r²SCAN+rVV10 run on freestanding HfO₂ membrane with (1̄11) faces and 6 cation layers, derived from the monoclinic P21/c polymorph, Hf-site Ca doping in the second metal layer, 1 Ca and 1 vacant O site per 44 Å² of film, uncapped (remark: not checked against measurements) finished: mean effective coordination number (ECoN) of Ca = 6.6, mean Ca–ligand bond length = 2.283 Å, average net Bader charge per Ca atom = 1.57 e, minimum distance between Ca and the oxygen vacancy = 1.96 Å, mean bond-vector change far from the dopant atoms = 0.05 Å